Calculations on GB diffusion of Se in the Σ5 (310)[001] symmetric tilt GB of fcc Ag with RPBE (remark: the same calculation in r2SCAN missed its lab check) yield a Se_Ag–V_Ag pair migration barrier along [001] of 0.34 eV, a Se_Ag–V_Ag pair migration barrier along [1-30] of 0.54 eV and an energy barrier for Se interstitial or interstitialcy migration along [1-30] of 0.51 eV.